Formula & Symmetry & System & Method & Remark & Total energy with respect to the P$\bar{6}$m2 structure [meV/atom] \\
\hline
β-GaSe & P63/mmc & started as P63/mmc & PBE+D3(BJ) & - & 0.70 \\
w-boron nitride & #186 & - & LDA (VWN) & doubtful: it includes the strain energy of another functional's geometry & -37.58 \\